Calculated properties

GeSe in R3̄m, rhombohedral, applied [11̄00]–[112̄0] shear of +2.4% | rVV10 | strain energy per atom: 1.522 meV/atom | shear stress τ: 0.796 GPa
MoPt5 in Cmmm | r2SCAN meta-GGA (remark: without LO-TO splitting) | maximum zone-center phonon frequency (no LO-TO splitting): 194 1/cm